Q: What does B2GP-PLYP-D3(BJ)//ωB97X-D3(BJ) give for the gas-phase dissociative electron attachment e⁻ + Hdmae → (CH3)2NCHCH2OH⁻ + H (parent molecule: 2-dimethylaminoethanol) (remark: not checked against measurements)?
A: The thermodynamic threshold energy at 0 K is 3.59 eV.